Computed values

compound & space group & system & method & remark & effective activation energy at 300 °C of diffusion by the Y vacancy, formation plus migration (along c) [eV] & effective activation energy at 300 °C of diffusion by the divacancy, formation plus migration (along c) [eV] & effective activation energy at 300 °C of diffusion by the Y interstitial, formation plus migration (along c) [eV] \\
\hline
Al$_3$Y & No. 194 & 0.2 atomic percent excess yttrium & RPBE + dilute-defect thermodynamics & the same calculation in r2SCAN missed its lab check on diffusion in compounds; a lower path may exist & 6.73 & 5.76 & 4.24 \\